Computed values

Cu6 Ga1 Ge1 in #123 was studied in r2SCAN meta-GGA, where its net magnetization equals 0.0 μB per atom.

Al2 As3 Ga1 in #156 was studied in r2SCAN+rVV10, where its net magnetization equals 0.0 μB per atom.

B1 F1 Mg2 N2 in #187 was studied in r2SCAN+rVV10, where its net magnetization equals 0.0 μB per atom.

Within r2SCAN meta-GGA, Al1 O12 Ti3 Y1 Zn3 in #148 is found to have a net magnetization of 0.0 μB per atom.

Al1 Li1 Mg1 S4 Zn1 in #82 was studied in r2SCAN meta-GGA, where its net magnetization equals 0.0 μB per atom.

Within r2SCAN meta-GGA, Al2GeTe in P3m1 is found to have a net magnetization of 0.0 μB per atom.

Within r2SCAN+U, Ba5 Fe5 O48 S12 Tl2 in #2 (remark: the magnetic order is undecided) is found to have a net magnetization of 0.1 μB per atom.

Be2 Ca1 P2 in #164 was studied in r2SCAN meta-GGA, where its net magnetization equals 0.0 μB per atom.

Within r2SCAN meta-GGA, In17 Li3 N18 in #6 is found to have a net magnetization of 0.0 μB per atom.

Within r2SCAN meta-GGA, Sc2Mo3O12 in P2/c is found to have a net magnetization of 0.0 μB per atom.

Within r2SCAN+rVV10, kesterite Cu2CdGeS4 is found to have a net magnetization of 0.0 μB per atom.

K2ZnZrSe4 in Fddd was studied in r2SCAN+rVV10, where its net magnetization equals 0.0 μB per atom.

Within r2SCAN+U+rVV10, O5 Si1 W1 in #85 is found to have a net magnetization of 0.0 μB per atom.

Within r2SCAN meta-GGA, Rh1 Ta1 in #51 is found to have a net magnetization of 0.0 μB per atom.

B1 Ba2 Lu1 N2 O2 in #12 was studied in HSEsol, where its net magnetization equals 0.0 μB per atom.

Mn4GeAs in P4mm was studied in r2SCAN meta-GGA, where its net magnetization equals 0.0 μB per atom.